glassy InGaZnO4, Ga atom (bonded to 4 O; 3.28 Å from the defect) at an O vacancy holding one H (charge -1; as H on metal; the missing O was bonded to 1 In, 1 Ga and 2 Zn; nearest metals Zn at 1.9 Å, Zn at 2.1 Å, In at 2.7 Å, Ga at 2.7 Å and Zn at 3.1 Å)
functional: HSE06 on r²SCAN geometries
remark: such values missed their lab check; a learned potential made the glass; metals trap two of the electrons, and in HSE06 such forms are almost never as stable as charge +1
C_Q(⁷¹Ga): 17.2 MHz